Computed values

At the RPBE//rev-vdW-DF2 level, C4* (star) → CCC* + C* on Mo(110) (star-C4: three bare carbon atoms around a fourth) (remark: not checked against measurements) shows a ΔrE for separately adsorbed species of -1.46 eV.

At the RPBE//rev-vdW-DF2 level, the CH₂CNC* fragmentation step giving CH₂C* + CN* on an Ru(0001) slab (remark: not checked against measurements) shows a ΔrE for separately adsorbed species of -0.82 eV.